Calculated properties

Formula  Case  Method  Remark  Result
amorphous GaZnO_x (Ga/Zn = 5/1)  Ga atom (bonded to 5 O; 3.98 Å from the defect) at interstitial H (charge -1; as a hydroxyl; nearest metals Ga at 2.4 Å, Ga at 2.4 Å, Zn at 2.9 Å, Ga at 2.9 Å and Ga at 3.3 Å)  r²SCAN  such values missed their lab check; a learned potential made the glass; metals trap two of the electrons, and in HSE06 such forms are almost never as stable as charge +1  ⁷¹Ga quadrupolar coupling constant C_Q -17.1 MHz; quadrupole asymmetry parameter η 0.59
InGaZnO4 in the amorphous phase  Ga atom (bonded to 5 O; to 6 O without the defect; 2.19 Å from the defect) at an O vacancy (charge +2; the missing O was bonded to 1 In, 2 Ga and 1 Zn; nearest metals Ga at 2.2 Å, Ga at 2.2 Å, In at 2.3 Å, Zn at 2.7 Å and In at 3.3 Å)  r²SCAN  such values missed their lab check; a learned potential made the glass  ⁷¹Ga quadrupolar coupling constant C_Q 17.2 MHz; quadrupole asymmetry parameter η 0.29
Ga2O3 in the amorphous phase  Ga atom (bonded to 5 O; to 4 O without the defect; 3.85 Å from the defect) at interstitial H (charge -1; as a hydroxyl; nearest metals Ga at 2.2 Å, Ga at 2.7 Å, Ga at 3.0 Å, Ga at 3.2 Å and Ga at 3.3 Å)  LAK on r2SCAN geometries  such values missed their lab check; a learned potential made the glass; metals trap two of the electrons, and in HSE06 such forms are almost never as stable as charge +1; includes a lasting rearrangement of the glass  ⁷¹Ga quadrupolar coupling constant C_Q 26.5 MHz
amorphous InGaO_x (In/Ga = 1/5)  Ga atom (bonded to 5 O at 1.89 to 2.05 Å), pristine structure from quench run 1  r²SCAN  such values missed their lab check; a learned potential made the glass  ⁷¹Ga quadrupolar coupling constant C_Q 15.4 MHz; quadrupole asymmetry parameter η 0.23
amorphous phase of In-Ga-Zn-O with 2:1:1 cation stoichiometry  Ga atom (bonded to 4 O at 1.83 to 1.89 Å), pristine structure from quench run 5  LAK on r2SCAN geometries  such values missed their lab check; a learned potential made the glass  ⁷¹Ga quadrupolar coupling constant C_Q -16.8 MHz
amorphous phase of In-Ga-Zn-O with 1:2:1 cation stoichiometry  Ga atom (bonded to 4 O; 3.18 Å from the defect) at interstitial H (charge +1; as a hydroxyl; nearest metals Ga at 2.3 Å, Zn at 2.4 Å, Ga at 2.5 Å, Zn at 2.7 Å and Ga at 2.9 Å)  HSE06 on r2SCAN geometries  such values missed their lab check; a learned potential made the glass  ⁷¹Ga quadrupolar coupling constant C_Q -25.7 MHz